With r2SCAN+rVV10, we obtain for a surface Hf atom (bonded to 6 O, and to O of the adsorbate; 1.9 Å below the adsorbate-free surface's top heavy atom) beside reacted HCOOH (split into CHO2 (on Hf) and H (on O)) on hydroxylated monoclinic HfO2(-111), with 2.3 terminal OH, 2.3 bridging OH and 2.3 H2O per nm² (coverage 0.76 per nm²) (remark: other products may be lower) a shortest Hf-O bond distance of 1.99 Å, a largest bonded Hf–O distance of 2.33 Å and a bond length between surface Hf and adsorbate O of 2.16 Å.